Compound, Space group, Theory, Electronic DOS in a window of about ±0.4 eV centered on the Fermi energy [states/eV per atom]
Zr2Ir6B, Fm-3m, LAK, 0.350